DFT results

Q: What does DFT (r2SCAN) give for LaMg6Sn6 in Immm, No. 71?
A: The ε_2 at 0.5 eV excluding the intraband (Drude) term is 93, the ε_2 at 0.75 eV excluding the intraband (Drude) term is 52, the ε_2 at 1 eV excluding the intraband (Drude) term is 40, the ε_2 at 1.25 eV excluding the intraband (Drude) term is 31, the ε_2 at 1.5 eV excluding the intraband (Drude) term is 31 and the ε_2 at 2 eV excluding the intraband (Drude) term is 29.

Task: estimate the r²SCAN+U result for dittmarite-type KNiPO4·H2O.
Answer: V_zz(K) -1.39 ×10²¹ V/m², asymmetry parameter of the electric field gradient at K 0.20, K quadrupolar coupling constant C_Q (absolute value) 2.03 MHz, maximum potassium nuclear quadrupole resonance (NQR) frequency 1.02 MHz, V_zz(Ni) -1.22 ×10²¹ V/m² and asymmetry parameter of the electric field gradient at Ni 0.09

Q: What does DFT (r2SCAN) give for MnP-type NiSi?
A: The ε_2 at 3 eV excluding the intraband (Drude) term is 13 and the ε_2 at 5 eV excluding the intraband (Drude) term is 16.

Q: What does r²SCAN shifted to the HSE06 gap give for CdMgRb4Sn2 in C2/m, No. 12?
A: The computed onset–gap separation (E_onset − E_gap) is 0.39 eV, the threshold energy for direct absorption of 10 per micrometer is 1.60 eV, the direct-transition absorption coefficient α(589 nm) is 53 per μm and the limiting efficiency of a 0.5-micrometre-thick solar cell based on the direct absorption spectrum is 12.5 %.

Task: estimate the DFT (r2SCAN) result for B2BaPt8Sr in P6/mmm, No. 191.
Answer: NN Pt–B separation 2.19 Å, Pt–Pt nearest-neighbor distance 2.79 Å, NN Sr–Pt separation 3.17 Å and NN Ba–Pt separation 3.24 Å

Q: What does r²SCAN+rVV10 give for SrRhSn in P4/nmm?
A: The mean Bader charge on strontium atoms is 1.30 e, the mean Bader charge on rhodium atoms is -0.85 e and the mean Bader charge on tin atoms is -0.45 e.

Q: What does r²SCAN+rVV10 give for Ba2MnSe3 in Cmcm, No. 63?
A: The ΔE_hull is 79 meV atom⁻¹, the cohesive energy is 4.53 eV per atom and the density ρ is 4.87 g/cm³.

Task: estimate the r²SCAN+rVV10 result for Ba2BiNa3Sb2Sr in Amm2, No. 38.
Answer: electron effective mass along a 0.17 m0, electron effective mass along b 0.85 m0 and electron effective mass along the c axis 0.94 m0

Q: What does DFT (r2SCAN) give for B2CRh2Tb in I4/mmm, No. 139?
A: The bare conduction-electron plasma energy E_p is 4.72 eV, the lowest of the three principal unscreened plasma energies is 4.39 eV, the position of the lowest plasmon resonance is 14.70 eV, the α_s (opaque sample) is 45 %, the daylight transmittance of a 10 nm film is 25 % and the width of the hyperbolic region is 0.00 eV.

Task: estimate the r²SCAN+rVV10 result for Br2Se2Zr in P-1, No. 2.
Answer: E_form -1.3 eV per atom

Task: estimate the r²SCAN+SOC result for Bi2CaO6Zr in R3, No. 146.
Answer: spin-splitting energy ΔE (VB) 30 meV, conduction-band spin splitting 420 meV and conduction-band spin-splitting constant α 1.3 eV Å

Task: estimate the r²SCAN+rVV10 result for C36H30Br2MnO2P2 in P1, No. 1.
Answer: P 3p orbital occupancy per atom 1.8, mean energy of the filled phosphorus 3p states measured from the valence band edge -6.29 eV, O 2p orbital occupancy per atom 5.0, mean energy of the filled oxygen 2p states measured from the valence band edge -4.17 eV, Br 4p orbital occupancy per atom 5.7 and mean energy of the filled bromine 4p states measured from the valence band edge -1.47 eV